Calculated properties

[PBEsol] Nb5Cr [Cmmm], (010) in-plane biaxial strain of -3.6% (remark: without LO-TO splitting): highest-frequency Γ mode without LO–TO splitting = 257 cm-1
[r2SCAN] Lu2GaAl2N5 [I-4m2] (remark: without LO-TO splitting): highest-frequency Γ mode without LO–TO splitting = 726 cm-1
[r2SCAN] alpha-TiPd, (100) in-plane biaxial strain of +2.4%, no out-of-plane cell relaxation (remark: without LO-TO splitting): highest-frequency Γ mode without LO–TO splitting = 220 cm-1
[r2SCAN] Cd4SnTe5 [Immm] (remark: without LO-TO splitting): highest-frequency Γ mode without LO–TO splitting = 129 cm-1